At the level of a mean-field microkinetic model on optB88-vdW//rev-vdW-DF2 (worse than guessing on published processes), thermal ALD of Mo on Mo(111) using MoO2(acac)2 followed by O3 (doses: 10 Pa for 2 s then 100 Pa for 10 s, with 5 s purges, acac: acetylacetonate) (remark: this model missed its lab check; the precursor already loosens a ligand as it lands; the model has no sink for the precursor's carbon, so any that stays limits growth; saturation is unsure, as dense layers rebuild the surface; no growth of Mo, with solid C favoured; that may be false, as this functional puts deposition too far uphill) shows a net Mo loading per cycle at T = 200 °C of 0.00 atoms/nm², a net Mo loading per cycle at T = 300 °C of 0.00 atoms/nm² and a net Mo loading per cycle at T = 400 °C of -0.0064 atoms/nm².